Simulation summary

Cd6STe5 (space group No. 21), Sb replacing Te (site 1 of 3), 1-in-20 replacement by HSE06 -> calculated widest band gap in the vicinity of the Fermi level 0.752 eV, total spin moment per cell 1 μ_B, max. atomic spin moment m_s 0.344 μ_B
B2 PdCu (space group Pm-3m) by PBEsol -> electronic density of states near the Fermi level (within about 0.4 eV) 1.157 states/eV per atom
Hf2Nb2CN3(110) surface (space group No. 10), 5.3 Å thick film by HSE06 (remark: doubtful: it includes the strain energy of another functional's geometry) -> specific surface energy 2.0 J/m^2
Mg4YPt2(001) surface (space group No. 136), 8.9 Å thick film by PET-OMAD-S (machine-learned potential) -> specific surface energy 1.0 J/m^2